DFT results

## amorphous indium gallium oxide with an atomic In:Ga ratio of 3:1, O atom (bonded to 2 In and 1 Ga; 3.16 Å from the defect) at an O vacancy holding two H (charge +2; as one H on metal and a hydroxyl; the missing O was bonded to 3 In; nearest metals In at 1.8 Å, In at 2.2 Å, In at 2.3 Å, In at 3.7 Å and In at 3.7 Å)
HSE06 on r²SCAN geometries results
remark: such values missed their lab check; a learned potential made the glass
quadrupole coupling C_Q of ¹⁷O: 5.27 MHz

## the reaction SiHN(CH3)2* → N(CH3)2* + SiH* on Si/Ti-terminated C54-TiSi2(131) (axes a < b < c)
harmonic transition-state theory on RPBE//rev-vdW-DF2 results
log10 of the forward rate constant in s⁻¹ (200 °C): 11.1
log10 of the forward rate constant in s⁻¹ (300 °C): 11.5
log10 of the forward rate constant in s⁻¹ (400 °C): 11.8
log10 of the backward rate constant in s⁻¹ (300 °C, per site at unit coverages): 9.4

## β-Si₃N₄, interstitial carbon (Cᵢ), charge -2, C1 symmetry, atom: the defect's C, with 1 N and 3 Si as neighbours
r2SCAN results
on-site force constant (stiffest axis, with all other atoms held): 38.6 eV/Å²
on-site force constant (middle axis, with all other atoms held): 35.2 eV/Å²
on-site force constant (softest axis, with all other atoms held): 20.4 eV/Å²

## amorphous Ga-Zn oxide (Ga:Zn = 1:2), Zn atom (neighbours O at 1.85, 1.94, 1.96 and 2.06 Å; nearest metal Zn at 2.75 Å; 4.87 Å from the defect) at an O vacancy holding one H (charge 0; as H on metal; the missing O was bonded to 2 Ga and 1 Zn; nearest metals Zn at 1.6 Å, Ga at 1.8 Å, Zn at 3.0 Å, Ga at 3.0 Å and Zn at 3.4 Å)
LAK on r²SCAN geometries results
remark: a learned potential made the glass; this form is never the stable one in HSE06
net s spin on the atom (in its PAW sphere): -0.002 electrons
net p spin on the atom (in its PAW sphere): -0.002 electrons
net d spin on the atom (in its PAW sphere): 0.003 electrons

## interstitial H₂ molecule in amorphous In-Ga-Zn oxide (In:Ga:Zn = 3:1:2), mean over positions adjacent to cavities, electron chemical potential at the CBM, measured from H₂ gas
HSE06 (relaxed in HSE06) results
remark: a learned potential made the glass; not checked against measurements
formation energy (charge 0, where H2 stays whole): 0.24 eV

## amorphous InGaZnO4 of low density (5.53 g/cm³), O atom (of a hydroxyl; neighbours Zn at 1.94 Å (which has 4 O), Ga at 2.02 Å (5 O); H at 0.964 Å; 0.96 Å from the defect) at interstitial H (charge -1; as a hydroxyl; nearest metals Zn at 2.4 Å, Zn at 2.4 Å, Ga at 2.5 Å, In at 2.9 Å and Ga at 2.9 Å)
LAK ΔSCF on r²SCAN geometries results
remark: a learned potential made the glass; metals trap two of the electrons, and in HSE06 such forms are almost never as stable as charge +1; includes a lasting rearrangement of the glass; without the cell's charged background, about 0.2 eV higher per unit of positive charge
core-level O 1s binding-energy shift (relative to its element's mean in the defect-free film): 1.35 eV

## the gas-phase dissociative ionization e⁻ + PtCl2(CO) → PtCl(CO)⁺ + Cl + 2 e⁻
B2GP-PLYP-D3(BJ)//ωB97X-D3(BJ) results
remark: not checked against measurements
thermochemical threshold energy at 0 K: 12.37 eV

## α-Al₂O₃ (R3̄c), arsenic-for-oxygen substitution (As_O), charge -1, atom: Al with 5 O at 1.79 to 2.21 Å and 1 As at 2.13 Å, 2.1 Å from the defect
HSE06 ΔSCF on r²SCAN geometries results
remark: such values missed their lab check, which had only other elements
core-level Al 2p binding-energy shift (relative to the perfect crystal): -1.49 eV